DFT results

crystal; system; functional; result
Sc-doped antipolar orthorhombic Pbca ZrO2 with 12.5% Sc on the cation sites and 3.12% charge-compensating O vacancies on the O sites; clamped to the polar phase's (111) plane at -2% biaxial strain, in its own lowest orientation, one quasi-random Zr28Sc4O62 cell; r2SCAN+rVV10; "mean q_B(Sc) 2.12 e; mean q_B(Zr) 2.68 e; mean q_B(O) -1.35 e"
Sc-doped antipolar orthorhombic Pbca HfO2 with 12.5% Sc on the cation sites and 3.12% charge-compensating O vacancies on the O sites; clamped to the polar phase's (001) plane at 0% biaxial strain, in its own lowest orientation, one quasi-random Hf28Sc4O62 cell; r2SCAN+rVV10; "mean q_B(Sc) 2.13 e; mean q_B(Hf) 2.72 e; mean q_B(O) -1.37 e"
antipolar orthorhombic (Pbca) Hf0.5Zr0.5O2 co-doped with 3.12 cat.% Sc and 3.12 cat.% P; stress-free, one quasi-random Hf15Zr15ScPO64 cell; r2SCAN+rVV10; "mean q_B(Sc) 2.13 e; mean q_B(Hf) 2.73 e; mean q_B(Zr) 2.69 e; mean q_B(P) 3.83 e; mean q_B(O) -1.36 e"